| Compound | Case | Theory | Remark | Result |
|---|---|---|---|---|
| amorphous mixed oxide of indium, gallium and zinc in the atomic proportions 1:4:1 | Ga atom (bonded to 6 O at 1.90 to 2.16 Å), sample 2, generated by quenching, no defect introduced | r2SCAN with semicore states | such values missed their lab check; a learned potential made the glass | ⁷¹Ga quadrupolar coupling constant C_Q -22.6 MHz |
| amorphous Ga$_2$O$_3$ | Ga atom (bonded to 5 O; 3.99 Å from the defect) at an O vacancy (charge 0; the missing O was bonded to 4 Ga; nearest metals Ga at 1.4 Å, Ga at 2.0 Å, Ga at 2.1 Å, Ga at 2.2 Å and Ga at 3.4 Å) | HSE06 on r2SCAN geometries | such values missed their lab check; a learned potential made the glass | ⁷¹Ga quadrupolar coupling constant C_Q -24.1 MHz |
| amorphous mixed oxide of indium, gallium and zinc in the atomic proportions 3:2:1 | Ga atom (bonded to 4 O; 2.65 Å from the defect) at interstitial H (charge +1; as a hydroxyl; nearest metals In at 2.4 Å, In at 2.6 Å, Ga at 2.6 Å, Ga at 2.6 Å and Zn at 2.7 Å) | r²SCAN | such values missed their lab check; a learned potential made the glass; the sign means little, as η is near 1 | ⁷¹Ga quadrupolar coupling constant C_Q -12.9 MHz; EFG asymmetry parameter η 0.99 |
| amorphous mixed oxide of indium, gallium and zinc in the atomic proportions 5:1:3 | Ga atom (bonded to 4 O at 1.82 to 1.89 Å), sample 3, generated by quenching, no defect introduced | HSE06 on r2SCAN geometries | such values missed their lab check; a learned potential made the glass | ⁷¹Ga quadrupolar coupling constant C_Q 14.4 MHz |
| amorphous Ga-Zn-O with Ga:Zn = 2:1 | Ga atom (bonded to 4 O; 3.25 Å from the defect) at interstitial H (charge -1; as a hydroxyl; nearest metals Ga at 2.5 Å, Ga at 2.5 Å, Zn at 2.9 Å, Ga at 3.0 Å and Ga at 3.2 Å) | LAK on r2SCAN geometries | such values missed their lab check; a learned potential made the glass; metals trap two of the electrons, and in HSE06 such forms are almost never as stable as charge +1; includes a lasting rearrangement of the glass | ⁷¹Ga quadrupolar coupling constant C_Q 18.8 MHz |
| low-density amorphous structure of InGaZnO$_4$ at 4.75 grams per cubic centimetre | Ga atom (with a share of the trapped electrons; neighbours O at 1.82, 1.91 and 2.03 Å; nearest metal Zn at 2.49 Å; 2.35 Å from the defect) at an O vacancy (charge 0; the missing O was bonded to 2 Ga and 1 Zn; nearest metals Ga at 2.1 Å, Ga at 2.4 Å, Zn at 2.6 Å, In at 3.6 Å and In at 3.6 Å) | HSE06 on r2SCAN geometries | such values missed their lab check; a learned potential made the glass | ⁷¹Ga quadrupolar coupling constant C_Q -28.7 MHz; EFG asymmetry parameter η 0.61 |
| amorphous mixed oxide of indium, gallium and zinc in the atomic proportions 1:2:1 | Ga atom (neighbours O at 1.83, 1.84, 1.93, 1.96 and 2.20 Å; nearest metal Ga at 3.01 Å; 2.26 Å from the defect) at interstitial H (charge +1; as a hydroxyl; nearest metals Ga at 2.3 Å, Zn at 2.4 Å, Ga at 2.5 Å, Zn at 2.7 Å and Ga at 2.9 Å) | HSE06 on r2SCAN geometries | such values missed their lab check; a learned potential made the glass | ⁷¹Ga quadrupolar coupling constant C_Q -12.2 MHz; EFG asymmetry parameter η 0.81 |
| amorphous mixed oxide of indium, gallium and zinc in the atomic proportions 2:1:1 | Ga atom (bonded to 4 O at 1.83 to 1.87 Å), sample 7, generated by quenching, no defect introduced | HSE06 on r2SCAN geometries | such values missed their lab check; a learned potential made the glass; the sign means little, as η is near 1 | ⁷¹Ga quadrupolar coupling constant C_Q 7.6 MHz |